Calculated properties

Calculations on a vanadium-for-Nb substitution in Nb3Te4 [P63/m, hexagonal] (site fraction 1/12) with r²SCAN yield an energy of substitution of 0.6 eV.

With HSE, we obtain for Li substituting for Hg in HgSe [P42/mnm] (1 in 16) (remark: doubtful: it includes the strain energy of another functional's geometry) an energy of substitution of -0.7 eV.

With vdW-DF, we obtain for Te substituting for Sb in In4P3Sb [Amm2] (1 in 4) (remark: doubtful: it includes the strain energy of another functional's geometry) an energy of substitution of -0.2 eV.

Calculations on a Ta-for-Hf substitution in HfNiAuAl [P-3m1, trigonal] (site fraction 1/8) with rVV10 (remark: doubtful: it includes the strain energy of another functional's geometry) yield an energy of substitution of 1.3 eV.

With GGA-PBEsol, we obtain for a Br-for-Si substitution in hexagonal moly disilicide (site fraction 1/18) an energy of substitution of 4.9 eV.

With HSE, we obtain for a P-for-Se substitution (site 6 of 6) in HfZrPtSe6 [P3m1, trigonal] (site fraction 1/24) (remark: doubtful: it includes the strain energy of another functional's geometry) an energy of substitution of 1.2 eV.

With GGA-PBEsol, we obtain for a Fe-for-Ge substitution in Ti2GeO6 [C2/c, monoclinic] (site fraction 1/4) (remark: doubtful) an energy of substitution of 2.4 eV.

Calculations on a Ta-for-Ti substitution (next to 6 Ge) in Ti3SiGe2 [P63/mmc, hexagonal] (site fraction 1/18) with GGA-PBEsol yield an energy of substitution of 0.9 eV.